* Mn3Ni24Si5 (Pm-3m): r2SCAN meta-GGA highest magnetic moment on any atom 3.51 μ_B, J_s 0.67 T, absolute value of the spin polarization at E_F 36 %, energy advantage of parallel spin alignment over the best alternative arrangement 152 meV per magnetic atom
* PbCu6O8 (Fm-3m): r2SCAN+U+rVV10 volume 13.1 Å3/atom
* (141) orthorhombic Ti3Nb2Fe3Ru2Sb5 surface (Imm2): GGA-PBEsol E_surf 1.84 J m⁻²
* orthorhombic Rh4SbTe3 (Cmcm): r2SCAN meta-GGA bulk modulus 139 GPa